## ordered Hf0.5Zr0.5TaO4 in I-4, no. 82
GGA-PBEsol results
remark: doubtful: the cell and its end members may not have kept one structure
formation energy referenced to the I-42m phases of HfZr3O8 and HfTa3O8: 10.19 meV per atom